Calculated properties

compound; symmetry; case; functional; remark; result
vacuum-separated ZrO2 (211) slab containing 5 cation planes and constructed from the antipolar orthorhombic structure (space group Pbca); -; 4 O replaced with 4 NH per face per 91 Å² surface unit cell, indices based on a 10.1 × 5.3 × 5.1 Å unit cell; one-shot HSE06 on r²SCAN+rVV10 orbitals and geometries; "not checked against measurements; sensitive to the arrangement of H; the k-mesh can miss a band edge"; electron affinity measured from the bulk EC to the mean of the two surface vacuum levels 1.75 eV
bcc W Σ9(114)[1-10] symmetric tilt grain boundary containing interstitial O; -; 1 O/(0.21 nm² GB), tension ⊥ GB, T = 0 K, fixed lateral cell, 34-site bicrystal, min. width 4.5 Å, GB–GB distance 13 Å, ε vs. clean bicrystal length, tension > 0; r²SCAN; not fully relaxed; "normal traction at 18% strain 16.3 GPa; normal traction at 21% strain 17.1 GPa"
hydroxylated bixbyite In2O3(111) with 3.4 bridging OH/nm²; -; reaction O-H* + Ti(NMe2)4 → O-Ti(NMe2)3* + HNMe2 (first ligand exchange), surface cell area 1.78 nm²; rev-vdW-DF2//r²SCAN+rVV10; not checked against measurements; "reactant adsorption energy (negative if bound) -1.13 eV; reaction energy from separated reactants to separated products, best site found -1.66 eV"
anatase (TiO2); -; Gd_Ti; HSE; "a further charge may be stable; not checked against measurements"; lower limit of the stable charge states -1 e
ordered Hf0.5Zr0.5O2; No. 7; N_O, polar orthorhombic phase, Hf and Zr in alternate (001) planes, charge +2, at a 3-fold site of O, C1 symmetry, local vibrational mode: the only one, mainly a stretch of O-N; r²SCAN; its lab check passed, but had no case like this; "harmonic wavenumber shift Δν for ¹⁵N-for-¹⁴N substitution at the defect's nitrogen atom -17.2 cm⁻¹; harmonic wavenumber shift Δν for ¹⁸O-for-¹⁶O substitution at one oxygen atom 1.40 Å from the defect's nitrogen -24.5 cm⁻¹"
t-Hf0.5Zr0.5O2:Al (P42/nmc) with 6.25% Al on the cation sublattice and 1.56% charge-compensating V_O on the O sublattice; -; epitaxially strained to the (001) plane of the polar phase at +1% biaxial strain, in its own lowest-energy orientation, single Hf15Zr15Al2O63 SQS; DFT-LDA; "the same calculation in r2SCAN+rVV10 missed its lab check; the tetragonal cell is distorted, and is tetragonal only on average"; energy relative to the polar orthorhombic Pca2_1 film 7.7 meV per formula unit
VSi2; No. 180; isolated [0001] nanowire with a diameter of 0.82 nm, made, 27 atoms per unit cell, composition V9Si18; RPBE on rescaled r²SCAN geometries; this method missed its lab check on elements' work functions; Φ 4.22 eV
single Pd atom adsorbed at the B step edge (triangular microfacet) of Al(111); -; -; r²SCAN+rVV10; the adatom is metastable, as it's lower once it enters or rearranges the surface; E_step − E_terrace (adatom at the lower step edge) -0.960 eV
InGaZnO4 in the R3m structure with 11.1% Re occupancy of the In positions (dopant density 1.4×10²¹ cm⁻³); -; Ga/Zn layer-ordered crystal, periodic neutral dopants, pristine r2SCAN cell, no SOC; r²SCAN; not checked against measurements; "EV(doped) − EV(undoped) with the host cores aligned 0.003 eV; spectral weight PKm(k) of the valence band edge state 98 %; Re character of the VBM 0.2 %; valence-band-edge spin splitting ΔEv (minority − majority) 0.006 eV; host-core-aligned shift of the conduction band minimum (CBM) with doping 0.030 eV; CBM spectral weight 97 %"
amorphous Ga-Zn oxide (Ga:Zn = 1:5); -; "O atom (neighbours Zn at 1.93 Å (which has 4 O), Zn at 1.93 Å (4 O), Zn at 1.93 Å (4 O); 3.76 Å from the defect) at an O vacancy holding one H (charge +1; as H on metal; the missing O was bonded to 1 Ga and 2 Zn; nearest metals Ga at 1.7 Å, Zn at 1.9 Å, Zn at 2.1 Å, Ga at 3.2 Å and Zn at 3.2 Å)"; r²SCAN; "not checked against measurements; a learned potential made the glass; without the cell's charged background, about 0.2 eV higher per unit of positive charge; with the core hole its sign may differ"; "ΔEB(O 1s, initial state) with respect to the pristine-film O average -0.41 eV; O 1s binding energy shift in the initial-state approximation, relative to the same atom without the defect -0.48 eV"
amorphous InGaZnO4 with 6.9 OH per nm²; -; "N atom (in C12H29N3Ta; bonded to 2 C and Ta) of the adsorbed product of the step O-H* + Ta(NtBu)(NEt2)3 → O-Ta(NtBu)(NEt2)2* + HNEt2, coverage 0.86 per nm²"; r²SCAN ΔSCF on r²SCAN+rVV10 geometries; "its lab check passed, but had no case like this; one small patch, and a learned potential made the glass; the surface is metastable, as it has a lower form; the product may have lower forms"; binding energy Eb of the nitrogen 1s level with respect to the vacuum level of the surface without adsorbates (calibrated to one measured line) 402.23 eV
the gas-phase dissociative ionization e⁻ + MgCp(SiH3) → Mg(SiH3)⁺ + Cp + 2 e⁻; -; -; CCSD(T)//ωB97X-D3(BJ); not checked against measurements; thermochemical reaction threshold ΔE(0 K) 10.20 eV
a single B adatom on bare ZrN(100); -; -; rev-vdW-DF2; "the same calculation in r2SCAN+rVV10 missed its lab check on barriers; the program warned about an electronic state"; lowest-barrier direction's hop activation energy 2.164 eV
monoclinic ZrO2(010) sandwiched between TiN(001) electrodes with an excess of 5.5 O atoms/nm²; -; "Zr atom (bonded to 7 O at 2.05 to 2.34 Å; 3.5 Å from the defect's centre; 3.2 Å into the monoclinic ZrO2(010) from the electrode's outer plane) at Y on Zr's site (2.9 Å into the monoclinic ZrO2(010) from the electrode's outer plane) in a stack"; LAK ΔSCF on r²SCAN geometries; "atoms' shifts narrowly missed their lab check; one small model of the interface; a final state screened by an electron from the metal, up to 1 eV under the poorly screened one; the oxide's binding energies are probably too high"; Zr 3d binding-energy shift from gaseous ZrF4 (Fermi-level reference for the solid, vacuum-level reference for the gas) -8.82 eV
LiF(100); -; ligand transfer F* + SnCl2 → Cl* + SnFCl, which hands Cl to a top Li atom (originally bonded to 5 F), surface unit cell of 1.18 nm²; r²SCAN+rVV10; -; ΔZPE of adsorption before reaction 0 eV
reaction Al(C2H5)(Cp)* → Al(C2H5)* + (Cp)* on Al/Ir-terminated IrAl(110); -; -; harmonic transition-state theory on rev-vdW-DF2; "this method missed its lab check on barriers; an adsorbate's ring lies on the surface, and has nearly left its metal; the barrier may be too low, as DFT didn't follow the whole path"; "base-10 logarithm of the forward reaction rate constant in s⁻¹ at 200 °C 0.2; base-10 logarithm of the forward reaction rate constant in s⁻¹ at 300 °C 2.5; base-10 logarithm of the forward reaction rate constant in s⁻¹ at 400 °C 4.1"
zinc blende GaAs; No. 216; As_Ga-As_Ga complex, charge +2, atom: Ga with 4 As at 2.42 to 2.50 Å, 4.1 Å from the defect; r²SCAN ΔSCF; "such values missed their lab check, which had only other elements; one k-point can split like atoms by about 0.3 eV"; "binding-energy shift of the Ga 2p photoemission peak from its position in the defect-free material 0.62 eV; Ga 2p BE shift due to initial-state effects, relative to the perfect lattice 0.64 eV; ΔEB(Ga 2p) due to final-state effects (vs. the pristine host) -0.02 eV"
amorphous indium zinc oxide with an atomic In:Zn ratio of 5:1; -; "O atom (bonded to 3 In; to 4 In without the defect; 3.59 Å from the defect) at interstitial H (charge -1; as a hydroxyl; nearest metals In at 2.6 Å, In at 2.7 Å, In at 2.7 Å, In at 3.0 Å and In at 3.1 Å)"; HSE06 on r²SCAN geometries; "such values missed their lab check; a learned potential made the glass; it may ionize in a larger cell; metals trap two of the electrons, and in HSE06 such forms are almost never as stable as charge +1; includes a lasting rearrangement of the glass"; ¹⁷O C_Q 5.50 MHz
monoclinic HfO2; -; La_Hf-F_O complex, most stable geometry for each charge state; HSE; "its two charges lie on unlike sites or axes; not checked against measurements"; "(+/0) thermodynamic transition level above the valence band edge 0.53 eV; pressure dependence of the (+1/0) level above EV, d(ET − EV)/dP 4 meV/GPa; rate of change with pressure of EC − ET for the (+1/0) level -3 meV/GPa"
V2AlC; No. 194; osmium diffusing by the vacancy mechanism, Al-site substitutional–vacancy pair, vacancy also on the Al site; r²SCAN; -; "magnetic moment of Os at the transition state 0 μ_B; V_rel (saddle point) -1.4 Å³; shortest Os-V interatomic distance at the saddle point 2.40 angstrom; shortest Os-Al interatomic distance at the saddle point 2.47 angstrom"
gaseous Fe(CO)3(PF3); -; name: tricarbonyl(trifluorophosphine)iron; r²SCAN-D4//ωB97X-D3(BJ); "not checked against measurements; a ground state's spin is unsure"; "vertical ionisation energy (VIE) 8.55 eV; adiabatic ionization potential 7.73 eV; adiabatic electron affinity (EA_a) 2.72 eV"
Σ9 (221)[1-10] symmetric tilt grain boundary in fcc Ag; -; boundary-normal tension at 0 K under lateral constraint, 80-site bicrystal (narrowest 5.8 Å across), GB-to-GB distance 14 Å, 450 eV cutoff energy, strain relative to the clean cell's length; r²SCAN; a rearranged structure's, as it gave way in part first, so it may depend much on the loading steps; "d_Ag–Ag, most-stretched bond, at σ_max 4.33 angstrom; maximum cavity radius at peak stress, measured to the closest nucleus 2.4 angstrom; largest lateral slip between neighbouring atoms at the highest stress 0.7 angstrom"
Ir; No. 225; niobium atoms randomly occupying iridium lattice sites, defect-to-lattice-site ratio 2.9:100; r²SCAN on PBEsol geometries; -; density of states at the Fermi level 0.83 states/(eV atom)
4H-SiC(0001):OH (all top Si atoms singly terminated); -; "F atom (in F5W; bonded to W; accepting an H bond from O; one of 4 alike) of the adsorbed product of the step O-H* + WF6 → O-WF5* + HF, adsorbed at an areal density of 1.02/nm²"; PBEsol ΔSCF on r²SCAN+rVV10 geometries; "not checked against measurements; an idealized termination; the product may have lower forms; less sure, as electrons probably drifted into a level that the hole pulls down"; F 1s XPS chemical shift referenced to the F atom bonded to W in the free WF6 molecule -2.53 eV
CoCl2(10-14) with one added CoCl2 unit; -; reaction Co* + en(g) → Co(en)* (en = ethylenediamine) at the added Co atom (originally bonded to 4 Cl), 1.49 nm² cell; r²SCAN+rVV10; not checked against measurements; ΔE of ligand uptake -2.48 eV
gas-phase reaction CH3CH2N(CH3)CH3 → CH3CH2NCH3 + CH3; -; -; a collision-limit estimate on CCSD(T)//PBE0-D3(BJ) with Lindemann falloff; not checked against measurements; log10 of an upper bound on the rate constant in s⁻¹ at 300 °C, in 100 Pa of N2 -10.2
third intermediate in the aqueous cleavage of the Ge-N bond of GeF3-NHGe(OH)3 (a cluster model of the oxidised surface of a nitride of Ge) by HCl; -; "3 further explicit waters, etchant at 1 mol/L, its parts already together, associative path; at this point: adduct"; B3LYP-D4/C-PCM; -; Ge-N bond distance (bond to the leaving group) 2.044 angstrom
H3PO4-assisted hydrolysis of the Si–O bond in Si(CH3)2(OH)-OH (a low-k organosilicate cluster model) in aqueous solution; -; reactants plus 3 explicit H2O, etchant conc. 1 M, direct non-adduct route; ωB97M-V/SMD//B3LYP-D4; this method missed its lab check; "Gibbs energy of activation at 25 °C taken as the largest increase from the reactants or any preceding minimum 83.4 kJ mol⁻¹; log10(k_Eyring/s⁻¹) per bond at 25 °C with 1 mol/L etchant -1.8; log10 of the bimolecular Eyring rate constant per bond (L mol⁻¹ s⁻¹, 25 °C, dilute limit) -1.8"
amorphous phase of In-Ga-Zn-O with 2:1:3 cation stoichiometry; -; "O atom (bonded to 2 In and 2 Zn; 3.61 Å from the defect) at interstitial H (charge +1; as a hydroxyl; nearest metals Ga at 2.2 Å, Zn at 2.4 Å, Zn at 2.6 Å, Ga at 2.9 Å and In at 2.9 Å)"; r²SCAN; "such values missed their lab check; a learned potential made the glass"; "¹⁷O C_Q 3.09 MHz; EFG tensor asymmetry 0.36"
zircon-type HfSiO4; -; P_Si-N_O complex, most stable geometry for each charge state; HSE; not checked against measurements; "P_min (q = 0), lowest principal value of the elastic dipole tensor Pij (P > 0 for expansion) -4.2 eV; median of the three elastic dipole tensor eigenvalues for the defect with charge 0 (positive when the crystal tends to expand) 0.2 eV; elastic dipole tensor, max. principal value (q = 0, > 0 for expansion) 0.3 eV"
third transition state in the aqueous cleavage of the B-O bond of B(OH)2-OSi(OH)3 (a cluster model of borosilicate glass) by HF; -; "6 further explicit waters, etchant at 1 mol/L, associative path; at this point: B-O breaks"; B3LYP-D4/C-PCM; -; "B-O bond distance (bond to the leaving group) 1.941 angstrom; imaginary frequency magnitude 205 cm⁻¹"
surface dissociation step SiCl2I* + * → SiClI* + Cl* on Co/Si-terminated CoSi2(110); -; -; optB88-vdW//rev-vdW-DF2; the same calculation in rev-vdW-DF2 missed its lab check; barrier height from the adsorbed reactant to the transition state 0.39 eV